Compound & Space group & Functional & Result \\
\hline
niobium hydride (Nb4H5) & No. 215 & DFT (r2SCAN) & ρ_calc 7.04 g/cm³; energy relative to the most stable decomposition products 108 meV atom⁻¹; cohesive energy E_c 4.33 eV/atom; total density of states (TDOS) at E_F 0.53 per eV per atom \\
tantalum niobium silicide (Ta2NbSi) & No. 82 & DFT-PBE & formation energy -0.4 eV/atom \\